Simulation summary

Ba2IrAgZn6 (space group Fm-3m); r2SCAN; Ba 5d contribution to N(EF) in states per eV per Ba atom: 1.05; Ir 5d contribution to N(EF) in states per eV per Ir atom: 0.38; Ag 4d contribution to N(EF) in states per eV per Ag atom: 0.027; Zn 3d contribution to N(EF) in states per eV per Zn atom: 0.006
Mn3NbHf2 (space group Amm2, no. 38); r2SCAN; Hf 5d contribution to N(EF) in states per eV per Hf atom: 0.84; Nb 4d contribution to N(EF) in states per eV per Nb atom: 0.67; Mn 3d contribution to N(EF) in states per eV per Mn atom: 0.66
Ir2ZrSc2 (space group P-3m1, no. 164); r2SCAN; Sc 3d contribution to N(EF) in states per eV per Sc atom: 0.45; Zr 4d contribution to N(EF) in states per eV per Zr atom: 0.69; Ir 5d contribution to N(EF) in states per eV per Ir atom: 0.14
CaMg4Sn3 (space group P4/mmm); r2SCAN; Ca 3d contribution to N(EF) in states per eV per Ca atom: 0.13; Sn 5s contribution to N(EF) in states per eV per Sn atom: 0.015; Sn 5p contribution to N(EF) in states per eV per Sn atom: 0.26